Crystal  Case  Theory  Remark  Length of the newly formed Sn-O bond in the product [Å]
hydroxylated wurtzite ZnO(0001) with 5.6 bridging OH/nm²  reaction O-H* + SnI4 → O-SnI3* + HI (first ligand exchange), 1.08 nm² supercell  r2SCAN+rVV10  the polar slab has an unscreened field  1.90